DFT results

| Compound | Space group | System | experiment | Method | Result |
|---|---|---|---|---|---|
| BN | F-43m | +1.5% shear strain between [110] and [001] | unstrained BN (zincblende, F-43m): thermal conductivity = 7.6 W/(cm K) (298 K) | DFT (PBEsol) | lowest optical phonon at the zone centre (negative if imaginary) 1027 cm⁻¹; mean lattice thermal conductivity at 300 K 847.4 W/(m K); mean lattice thermal conductivity at 300 K with a single isotope of each element 1787 W/(m K) |
| ZrTi3N2 | Amm2 | - | - | DFT (PBEsol) | lowest optical phonon at the zone centre (negative if imaginary) 70.56 cm⁻¹ |
| Cr7Nb | I4/mmm | - | - | PET-OMat-S (machine-learned potential) | lowest optical phonon at the zone centre (negative if imaginary) 161.2 cm⁻¹ |
| wurtzite MgSe | P63mc | -3% biaxial strain in the (10-10) plane | - | PET-OMat-S (machine-learned potential) | lowest optical phonon at the zone centre (negative if imaginary) 55.01 cm⁻¹ |